amorphous indium gallium oxide with an atomic In:Ga ratio of 1:1, In atom (bonded to 5 O at 2.05 to 2.19 Å) (the higher in coupling of 2 such), non-defective cell, melt-quench realization 3 by r2SCAN (remark: such values missed their lab check, which had only other elements; a learned potential made the glass) → ¹¹⁵In nuclear quadrupole coupling constant (C_Q) 260 MHz, quadrupolar asymmetry parameter η$_{Q}$ 0.88
MgO (magnesium oxide), Cr$_\text{i}$ defect by DD-RSH-CAM (remark: a lower state may be missing; the guest may have taken a host atom's site; this method missed its lab check) → q$_{max}$ (stable charge states) 3 e
amorphous Al$_{2}$O$_{3}$ surface with an OH density of 7.2 nm⁻², MoCl5 adsorbed on a full inhibitor layer of hexanethiol (bound by HexSH + OH* → C6H13S* + H2O; 4.5 per nm²), less one molecule per cell,, at a gas pressure of 10 Pa, in a 1.11 nm² simulation cell by transition-state theory on rev-vdW-DF2//r2SCAN+rVV10 (remark: not checked against measurements; one patch of a glass that a learned potential made; the slab has a lower form; with estimated vibrations) → log10 of the equilibrium site occupancy (fraction of sites) by the intact molecule at 400 °C, neglecting reactions -8.2
SiO* on Rh(111) by rev-vdW-DF2 → vibrational zero-point energy change accompanying adsorption 0.05 eV, net QTAIM charge on the adsorbate 0.45 e, work-function difference between the surface with and without the adsorbate, one adsorbate per 1.01 nm² 1.08 eV, highest unscaled harmonic adsorbate frequency ω$_{max}$ 1142 1/cm
c-indium(III) oxide, B$_\text{In}$ defect, Wyckoff 24d, CN = 6 (O), d$_{avg}$ = 2.19 Å by r2SCAN with HSE06 band edges (remark: a charge may not be stable; an unsure finite-size correction; the carriers may be the host's own; the host's gap may be too narrow; the carriers probably lie mostly on the host's atoms) → ε(4+/3+) − E$_{v}$ 0.20 eV, E$_{c}$ − ε(4+/3+) 2.40 eV
Si(111), with one F on each top Si atom, recoil ejection of F from the surface, kick along the outward normal to the F atom, which has 1 F-Si bond to the surface and is outermost, 1.15 nm² cell at 0 K by r2SCAN (remark: Bader's method divides the host's own bonds unreliably) → average net atomic charge (Bader) per Si atom bonded to it before the recoil is applied 0.78 e
alpha-quartz SiO2 (space group P3221), C on O's site next to Sn on Si's site, charge -1, spin 1/2, about C1 symmetry, nucleus: Sn with 3 O at 1.96 Å and 1 C at 2.02 Å, part of the defect, 2.02 Å from the atom with the most spin by r2SCAN on HSE06 geometries → N↑ − N↓ in the atom's Voronoi cell 0.025 electrons
Pt(111) with adsorbed AsH$_{3}$ and no other surface species or termination layer, molecularly adsorbed at 0.94 per nm² by rev-vdW-DF2 (remark: at best metastable, as a reacted form is lower in r2SCAN+rVV10) → shortest As-Pt bond length between adsorbate and surface 2.36 Å
interstitial O in amorphous In-Ga-Zn-O with an In:Ga:Zn atomic ratio of 4:1:1, at a site where it rests at charge 0 as a peroxide ion, with O bonded to In at 2.12 Å, Ga at 2.18 Å, and O bonded to Zn at 1.97 Å, In at 2.12 Å, Fermi level at the conduction band minimum, against ½O2 by HSE06 (relaxed in HSE06) (remark: a learned potential made the glass; not checked against measurements, and a related check on crystals missed; one site in one model; includes a lasting rearrangement of the glass; the glass itself moved as HSE06 relaxed it) → charged-state formation energy (q = 0) 1.12 eV, charged-state formation energy (q = -2) -1.26 eV
a single Ru adatom on two layers of pseudomorphic Ta on Mo(110) by r2SCAN+rVV10 (remark: the added element's arrangement is assumed) → d$_{TS}$(ad–Ta), shortest, lowest-barrier hop 2.37 Å, h$_{TS}$ of the easiest hop (zero at the clean surface's outermost atom) 1.80 Å, Bader charge at the saddle point of the lowest-barrier hop -0.84 e, magnitude of the adatom's Hirshfeld spin moment at the transition state of the lowest-barrier hop 0.00 μ_B
solid Ga2(tBu)4(CH5N2)2 (CH5N2 has SMILES CN[NH-]), molecular crystal, space group P21/c, 4 formula units per primitive cell by rev-vdW-DF2 → mean r(Ga–C) 2.033 Å, mean r(Ga–N) 2.061 Å, min. intermol. H-H dist. 2.04 Å, nearest C–H distance between neighboring molecules 2.83 Å, nearest N–H distance between neighboring molecules 2.77 Å
InGaZnO$_{4}$ (IGZO) (space group No. 10), V$_\text{In}$–Li$_\text{Zn}$ pair, cations ordered, In site, first shell of 6 O with mean distance 2.19 Å, m$_{tot}$ = 2 μB at q = 0 and 1 μB at q = -1 by r2SCAN (remark: the same atoms are lower as another defect; such energies were too low in their lab check) → vertical transition energy for radiative electron capture, initial charge state 0 0.95 eV, vertical optical ionization energy, hole to the valence band, initial charge state 0 0.84 eV
free-standing (111) slab of monoclinic (P21/c) Hf$_{0.5}$Zr$_{0.5}$O$_{2}$ with 3 cation layers, 4 H$_{2}$O adsorbed on each side of the slab per 49 Å² cell, alternating Hf and Zr cation planes by one-shot HSE06 on r2SCAN+rVV10 orbitals and geometries (remark: this method missed its lab check; sensitive to the arrangement of H; the k-mesh can miss a band edge) → ionization energy (IE) from the bulk VBM to the higher of the two faces' vacuum levels 7.12 eV, IP (bulk VBM, lower-vacuum-level side) 7.01 eV
gaseous La(iPr-fmd)2, name: bis(N,N'-diisopropylformamidinato)lanthanum by r2SCAN-D4//ωB97X-D3(BJ) (remark: not checked against measurements) → vertical ionization energy 4.26 eV, adiabatic ionisation energy 4.06 eV, adiabatic electron affinity EA_ad 0.05 eV, vertical electron detachment energy of the anion 0.14 eV
gas-phase ion-pair formation e⁻ + GeCl2(thf) → GeCl(thf)⁺ + Cl⁻ + e⁻, thf: tetrahydrofuran by r2SCAN-D4//ωB97X-D3(BJ) (remark: not checked against measurements) → minimum energy thermochemically required for the reaction at 0 K 6.55 eV
one HF molecule on free-standing monolayer h-BN with a triangular nine-atom hole (six B and three N) whose 9 rim atoms each carry one H, in its well within the opening by r2SCAN+rVV10 → center-of-mass height h$_{COM}$ measured from the sheet midplane 0.56 Å, in-plane distance from the molecule's centre of mass to the defect centre 0.96 Å, angle between the line from the molecule's F to its H and the normal that points away from the sheet 118 degrees, Bader charge of the molecule -0.08 e, distance between the closest pair of molecule H and sheet N atoms 1.70 Å, F-H bond length in the molecule 0.972 Å
(10$\bar{1}$0) slab in vacuum with 6 cation layers cleaved from bulk wurtzite AlN (space group P6_3mc), 3 adsorbed HF per face in a 2×1 cell (31 Å²) by r2SCAN+rVV10 (remark: not checked against measurements; some molecules are loosely bound and turn easily; sensitive to the arrangement of H; the k-mesh can miss a band edge) → E$_{ea}$ relative to the bulk conduction-band edge (mean of both sides) 3.59 eV
F⁻ binding to [SnF(H$_{2}$O)$_{5}$]³⁺ in water to give [SnF$_{2}$(H$_{2}$O)$_{4}$]²⁺ and H$_{2}$O by PBE0-D3(BJ)/SMD//B3LYP-D4 with 12 explicit outer waters (remark: the same calculation in ωB97M-V/SMD missed its lab check; the method's mean absolute error on like measurements is 2.2 log units) → base-10 logarithm of the binding constant K at 25 °C 7.6
one substitutional arsenic atom on the molybdenum sublattice 0.1 Å beneath the Mo/Si-terminated (110) facet of tetragonal-phase MoSi$_{2}$, As does not stay on-site when relaxed by rev-vdW-DF2 (remark: metastable, as the impurity lies lower away from the site) → signed vertical distance of As above the clean slab's top atoms 1.38 Å, Δr(As) relative to the lattice site 1.82 Å, shortest As–Si distance 2.31 Å, Bader charge on As -0.51 e, greatest distance moved by a host atom 0.48 Å
Al$_{7}$InN$_{8}$ (space group No. 8), Ta$_\text{Al}$ defect, ordered-alloy cell, site 4b, N coordination number 4, mean interatomic distance to these N atoms 1.90 Å by r2SCAN with HSE06 band edges → zero-phonon energy for hole capture at a centre of charge +1 3.22 eV, lattice relaxation energy for hole capture by the +1 charge state 0.93 eV, mean phonon energy ħω for hole capture at q = +1 74 meV, lower bound on the HR factor for hole capture at charge +1 12.5, classical activation energy for non-radiative capture of a hole by the defect with charge +1 1.41 eV, PL FWHM (300 K, hole capture, initial charge +1) 0.65 eV
polar orthorhombic (Pca21) HfO$_{2}$ with Sc on 3.12% of the cation sites and Ta on 3.12% of the cation sites, σ = 0, Hf$_{30}$ScTaO$_{64}$ SQS (one configuration), monodomain, direction 1 = longest axis, direction 3 = +P defined from the fluorite structure by PBEsol (remark: not checked against measurements) → elastic tensor component C$_{11}$ 389 GPa, elastic tensor component C$_{22}$ 397 GPa, elastic tensor component C$_{33}$ 388 GPa, elastic tensor component C$_{23}$ 130 GPa, elastic tensor component C$_{13}$ 117 GPa, elastic tensor component C$_{12}$ 151 GPa
polar orthorhombic (Pca21) HfO2 with Zr on 25% of the cation sites, with the dopants filling adjacent cation planes in turn, normal to the polar phase's b axis, stress-free, Hf24Zr8O64 cell, single domain, axis 1 the long one and 3 along the polarization as counted from fluorite by LDA (remark: not checked against measurements) → elastic tensor component C$_{44}$ 94 GPa, elastic tensor component C$_{55}$ 101 GPa, elastic tensor component C$_{66}$ 142 GPa
thermal-mode ALD Ir on Ir(111) (precursor: IrH(CO)$_{4}$, co-reactant: N$_{2}$H$_{4}$), doses: 10 Pa for 2 s then 100 Pa for 10 s, with 5 s purges by a mean-field microkinetic model on optB88-vdW//rev-vdW-DF2 (worse than guessing on published processes) (remark: this model missed its lab check; the model has no sink for the precursor's carbon, so any that stays limits growth; unlimited, CVD-like growth from an endless supply of gas) → net Ir atom uptake per ALD cycle at 400 °C 120000 atoms/nm²
otherwise H-covered GaN(0001), strained by −1.5% in its plane, reaction CH3* + H* → CH4(g) (recombinative desorption) at two neighbouring top atoms (Ga-CH3 and Ga-H), H on three top atoms in four, 1.02 nm² cell by HSE06-D3(BJ)//r2SCAN+rVV10 (remark: r2SCAN+rVV10 missed its lab check on barriers) → barrier height 2.63 eV, reverse activation energy from the adsorbed products 0.48 eV